C2H2* → 2 CH* on Si-terminated TaSi2(10-12) / optB88-vdW//rev-vdW-DF2 (remark: not checked against measurements) / reaction energy with each species adsorbed separately: -0.48 eV
Al0.25Ga0.75N(0001) with an overlayer of Al2O3, Al atom (bonded to 3 O at 1.69 to 1.72 Å; 2.1 Å from the defect's centre; 4.6 Å into the amorphous Al2O3 from the interface at the Ga face (0001) of Al0.25Ga0.75N) at an O vacancy (charge +2; 4.8 Å into the amorphous Al2O3 from the interface at the Ga face (0001) of Al0.25Ga0.75N) in a stack / PBEsol ΔSCF on HSE06 geometries (remark: atoms' shifts narrowly missed their lab check; one small model of the interface; the glass has partly ordered; includes a wider rearrangement of the stack; the frozen core made Al's shifts 12% off in test molecules; includes this model's interface dipole) / shift in the aluminum 2p core-electron binding energy from its mean inside the pristine Al0.25Ga0.75N: 2.79 eV / Al 2p initial-state shift with respect to the average binding energy in the interior of the Al0.25Ga0.75N without the defect: 2.08 eV / final-state shift ΔE_fin(Al 2p) relative to the defect-free Al0.25Ga0.75N interior mean: 0.71 eV
OH-terminated SiO2(101) (α-cristobalite, single silanols, 4.9 OH nm⁻²), etch step (*O)Si(OH)3 + H2O(g) + NH3(g) → *OH + NH3(g) + Si(OH)4(g) (H2O breaking the last Si-O back bond, with NH3 as the proton's relay; once the site has reacted with 2 H2O), lateral cell size: 1.63 nm² / HSE06-D3(BJ)//r²SCAN+rVV10 (remark: not checked against measurements) / E_coads (both molecules before reaction, negative when bound): -1.29 eV / net energy change from isolated reactants to isolated products: 0.72 eV / energy change on forming the adsorbed products from the separated reactants: -0.90 eV / product desorption energy (total for both gas molecules): 1.61 eV
an extra Mo atom in organosilicate glass (SiCOH) with one methyl group to each Si, charge +1, mean over cells / HSE06 on r²SCAN geometries (remark: not checked against measurements; the glass is a bond-switching model; a saddle is unconfirmed) / migration barrier over 10 Å from the lowest-energy site: 1.29 eV
a 4-atom In cluster on Si(111), with one H on each top Si atom / r²SCAN+rVV10 (remark: this method missed its lab check; reactions weren't searched for, so a lower one may exist) / relative energy of the surface-bond-cleaving geometry versus the lowest-lying intact geometry: -0.39 eV
8-formula-unit anatase TiO2 cell containing 2 Al_Ti and 1 oxygen vacancy (V_O), lowest arrangement found, (001) film at 0% biaxial strain, space group P-1, the ideal anatase cell's axes a ≤ b, single domain at 0 K and fixed strain / LDA (remark: the same calculation in r2SCAN+rVV10 missed its lab check; the anatase cell is partly reconstructed; its symmetry isn't settled) / mean static dielectric constant ε0: 18.7 / out-of-plane static dielectric constant: 18.5 / static relative permittivity along the a axis: 16.8 / static dielectric constant along b: 20.7 / static k value in the c direction: 18.4
amorphous InGaZnO4 quenched at 270 K/ps, In atom (bonded to 6 O at 2.08 to 2.35 Å), non-defective cell, melt-quench realization 2 / LAK on r²SCAN geometries (remark: such values missed their lab check, which had only other elements; a learned potential made the glass) / ¹¹⁵In quadrupole coupling C_Q (eQV_zz/h): 115 MHz
MoO(OH)* on Si-terminated Mo5Si3(110) / r²SCAN+rVV10//rev-vdW-DF2 (remark: the same calculation in rev-vdW-DF2 missed its lab check) / formation energy, ΔE_form, using solid Mo, H2O gas and H2 gas as references: -1.07 eV
V_O in a-In-Ga-O (In:Ga = 1:2), realization no. 7 of the 180-atom cell, electron chemical potential at the CBM, atomic reference ½O2 / HSE06 (relaxed in HSE06) (remark: a learned potential made the glass; not checked against measurements) / E_form,min + E_mig (long-range), charge +2: 4.14 eV
gaseous VS, name: vanadium monosulfide / ωB97X-D3(BJ) / Hirshfeld partial charge on vanadium: 0.38 e / Hirshfeld partial charge on sulfur: -0.38 e / net Hirshfeld spin population at the V site: 3.26 / net Hirshfeld spin population at the S site: -0.26
aqueous conversion of [Co(NO2)(H2O)4]⁺ (octahedral, quartet, ligand bound by 2 O) to [Co(NO2)(H2O)5]⁺ (octahedral, quartet, ligand bound by 1 N), balanced by liquid water; ligand, in any protonation state: nitrite / ωB97M-V/SMD//B3LYP-D4 with 12 explicit outer waters and a learned potential's vibrations (remark: not checked against measurements; unsure by about 10 kJ/mol) / standard Gibbs energy change at 25 °C: 6.0 kJ/mol
beta-Si3N4, arsenic-for-silicon substitution (AsSi), net spin moment: 0 μB for charge +1, 1 μB for charge 0 / HISS + one-dimensional multiphonon theory with HSE06 coupling (remark: one charge is never the lowest (negative U); other routes probably dominate; depends on where the coupling is taken; such values missed their lab check badly, and real capture can be far faster) / direct nonradiative multiphonon electron capture cross section at T = 300 K, initial charge state +1: 5e-15 cm²
gaseous CuCl(SMe2), name: chloro(dimethyl sulfide)copper / B2GP-PLYP-D3(BJ)//ωB97X-D3(BJ) (remark: not checked against measurements; the double hybrid and the other functionals disagree) / adiabatic ionisation potential (AIP): 9.59 eV / electron affinity (adiabatic, anion rearranged): 0.33 eV / vertical detachment energy of the rearranged anion: 2.32 eV
hexagonal TaN (P-6m2), tungsten diffusion via vacancies, on the Ta sublattice, in a pair with one Ta vacancy / optB86b-vdW on r²SCAN geometries (remark: not checked against measurements) / impurity–vacancy binding energy (positive if attractive): 0.23 eV
gas-phase reaction AlCl2(hmds) → AlCl2 + hmds, hmds: bis(trimethylsilyl)amido / a collision-limit estimate on r²SCAN-D4//PBE0-D3(BJ) (remark: not checked against measurements) / upper limit of log10 k∞ (k∞ in s⁻¹) at 200 °C: -28.3 / upper limit of log10 k∞ (k∞ in s⁻¹) at 300 °C: -19.8 / upper limit of log10 k∞ (k∞ in s⁻¹) at 400 °C: -13.8
monoclinic ZrO2, space group P21/c, doped with bismuth (6.25% of cation sites) and containing 1.56% compensating oxygen vacancies, 0 GPa, Zr30Bi2O63 quasirandom supercell, single configuration / r²SCAN+rVV10 (remark: not checked against measurements) / calculated energy gap (counting any defect levels): 2.78 eV
bare CoSi2(111) slab whose topmost trilayer is Si–Co–Si, Co atom (in C4CoO4; bonded to 4 C, and to Si of the surface; Co-C 1.75 to 2.02 Å, Co-surface Si 2.28 Å) of reacted Co2(CO)8 (split into 2 × C4CoO4 (on Co and Si)), areal coverage of 0.91 per square nanometer / r²SCAN ΔSCF on r²SCAN+rVV10 geometries (remark: not checked against measurements; other products may be lower; less sure for a transition metal in a compound) / Co 2p3/2 core-level shift (CLS) referenced to Co with 5 C and one Co as neighbors in the free Co2(CO)8 molecule, with the surface's pre-adsorption work function added: -2.32 eV / initial-state term of ΔEB(Co 2p3/2) relative to Co bonded to 5 C and Co in gaseous Co2(CO)8 (adsorbate-free work function φ added to the surface EB): -0.21 eV / core-hole screening contribution to the Co 2p3/2 XPS shift from Co coordinated to 5 C and Co in Co2(CO)8 vapor with the pre-adsorption surface work function added: -2.11 eV
bare TiN(100) vs. a-SiO2, σ(OH) = 4.1 nm⁻², initial uptake of MoCl5 after the inhibitor trimethoxy(phenyl)silane (100 Pa; a layer with a one-molecule gap in each cell wherever it stays), precursor supplied at 10 Pa / transition-state theory on optB88-vdW//r²SCAN+rVV10 (no better than guessing on published processes) (remark: r2SCAN+rVV10 missed its lab check on sticking probabilities; first steps on ideal surfaces, not a film's selectivity; one patch of a glass that a learned potential made; the slab has a lower form; this approach missed its lab check on selectivity) / decimal log of the ratio of uptake rates on TiN(100) and on SiO2 at 250 °C: 3.1
gas-phase reaction HfI4 → HfI3 + I / r²SCAN+rVV10//PBE0-D3(BJ) (remark: not checked against measurements) / heat of reaction, ΔH, at 298 K: 353.2 kJ/mol
α-Al2O3 (R-3c), interstitial C, with the pure elements as reservoirs / r²SCAN with HSE06 band edges (remark: a lower state may be missing; not checked against measurements) / energy of defect formation with the Fermi level at the gap centre: 8.24 eV / lowest-formation-energy charge state at midgap: 2 e
C2H2 on CH3C/Rh(111) at a precoverage of 4.0 CH3C/nm², periodic surface cell of 1.01 square nanometres / r²SCAN+rVV10//rev-vdW-DF2 (remark: the same calculation in rev-vdW-DF2 missed its lab check on clean surfaces; the slab's lower magnetic state isn't used) / adsorption energy (negative values indicate binding): -2.99 eV / change in E_ads with respect to the pristine surface (positive = less strongly bound): 0.16 eV
tetragonal (P42/nmc) Hf0.5Zr0.5O2 co-doped with La on 3.12% and Sc on 3.12% of the cation sites, with compensating vacancies on 1.56% of the O sites, 0 GPa, Hf15Zr15LaScO63 quasirandom supercell, single configuration / LDA (remark: not checked against measurements; the tetragonal cell is distorted, and is tetragonal only on average) / smallest pseudocubic lattice constant: 5.047 Å / middle pseudocubic lattice parameter: 5.050 Å / longest pseudocubic axis: 5.117 Å
In-Ga-Zn oxide (amorphous, 4:1:1 metal atomic ratio), O atom (bonded to 3 In; 3.06 Å from the defect) at an O vacancy holding one H (charge -1; as H on metal; the missing O was bonded to 3 In and 1 Zn; nearest metals Zn at 1.6 Å, In at 2.1 Å, In at 2.2 Å, In at 3.6 Å and In at 3.7 Å) / r2SCAN (remark: not checked against measurements; a learned potential made the glass; it may ionize in a larger cell; metals trap two of the electrons, and in HSE06 such forms are almost never as stable as charge +1; includes a lasting rearrangement of the glass; without the cell's charged background, about 0.2 eV higher per unit of positive charge; with the core hole its sign may differ) / initial-state O 1s core-level shift (CLS) from the mean O binding energy in the defect-free film: -0.39 eV / initial-state O 1s core-level shift (CLS) from the same atom's binding energy in the pristine structure: 0.03 eV
CaTiO3 perovskite (2 N_O + 1 O vacancy per 8 f.u.), lowest-energy config. found, stress = 0, SG P1, pseudocubic a ≤ b ≤ c / PBEsol (remark: the same calculation in r2SCAN+rVV10 missed its lab check; the cell is polar, so this may be a frozen ferroelectric's response) / soft-mode wavenumber along a: 118 cm-1 / ω_soft (E ∥ b): 90 cm-1 / soft-mode frequency (E ∥ c): 68 cm-1 / soft-mode dielectric strength normalised to the sum over all polar phonons (E ∥ a): 0.17 / soft-mode fraction of the ionic dielectric constant along b: 0.25 / soft-mode fraction of the ionic dielectric constant along c: 0.59
the reaction TiCpCl3* → TiCpCl2* + Cl* on Si-terminated C54-TiSi2(111) / RPBE//rev-vdW-DF2 (remark: the reactant is unbound in this method, so this means little) / ETS − EIS, with the adsorbed reactant as initial state: 1.07 eV
F-decorated O vacancy near the interface of amorphous HfO2 on amorphous In3GaZn2O8, at a depth of 0.8 Å in amorphous HfO2 from interface 1 / HSE06 (remark: one site in one model; the defect moves or rebonds away from this site; a lower structure may be missing; not checked against measurements) / Eb (positive if bound) vs. interstitial F 5.7 Å into amorphous HfO2, EF at the valence band maximum of amorphous In3GaZn2O8: -0.90 eV / Eb (positive if bound) vs. interstitial F 5.7 Å into amorphous HfO2, EF at mid-gap of amorphous In3GaZn2O8: 0.30 eV / Eb (positive if bound) vs. interstitial F 5.7 Å into amorphous HfO2, EF at the conduction band minimum of amorphous In3GaZn2O8: 0.30 eV
vacancy-compensated Y-doped Pca2₁ ZrO2, Y on 6.25% of cation sites and vacancies on 1.56% of O sites, film orientation (111), biaxial strain +2%, alloy model: one Zr30Y2O63 SQS, domain state: single, tensor axes: 1 = long axis, 3 = P direction from the fluorite reference / r2SCAN (remark: not checked against measurements) / elastic modulus C44: 71 GPa / elastic modulus C55: 43 GPa / elastic modulus C66: 82 GPa
amorphous In-Ga-Zn oxide (In:Ga:Zn = 1:3:2), Ga atom (bonded to 5 O at 1.84 to 2.16 Å), defect-free, quenched sample 4 / HSE06 on r²SCAN geometries (remark: such values missed their lab check; a learned potential made the glass) / ⁷¹Ga NMR quadrupolar coupling parameter C_Q: 23.1 MHz
w-Al0.75Sc0.25N:Gd with Gd at 12.5% of cation sites, 0 GPa, Al30Sc12Gd6N48 quasirandom supercell, single configuration / r2SCAN (remark: the same calculation in r2SCAN+rVV10 missed its lab check) / high-frequency dielectric constant perpendicular to the c axis: 5.20 / ε∞ parallel to c: 5.41
amorphous organosilica (SiCOH) with a quarter of its siloxane linkages replaced by Si-CH2-Si (represented by Si32C16O48H32), reaction Si-O + H2 → Si-H + H-O of one molecule with one Si-O bond, in the final state of the reaction at Si in 4-fold O coordination, cleaving a typical 1.63 Å bond to O that linked 2 Si at an angle of 144° / r²SCAN+rVV10 (remark: the glass is a bond-switching model) / leaving-group distance d(Si–O_lg) at the attacked Si: 3.15 Å / interatomic distance from the attacked Si center to the attacking H of the reacting molecule: 1.45 Å / distance d(H–H) between the molecule's attacking atom and the atom being transferred: 2.28 Å / distance of the transferred hydrogen atom from the leaving oxygen atom: 0.97 Å
polar orthorhombic ZrO2, carbon-for-oxygen substitution (CO), 4a site coordinated by 3 Zr and 1 O, average neighbour distance 2.23 Å, with elemental reservoirs / rev-vdW-DF2 with HSE06 band edges (remark: not checked against measurements) / energy of defect formation with the Fermi level at the gap centre: 8.42 eV / lowest-formation-energy charge state at midgap: 2 e
step Ru(CH3)Cl(CO)3* + H* → RuCl(CO)3* + CH4* on RuAl(100) with Al termination / optB88-vdW//rev-vdW-DF2 (remark: the same calculation in rev-vdW-DF2 missed its lab check) / barrier height from the separately adsorbed reactants: 1.05 eV